First-principles data

revPBE run on alpha-gallia (#167) (remark: doubtful: it includes the strain energy of another functional's geometry) finished: relative total energy (C2/m phase taken as zero) = 34.67 meV/atom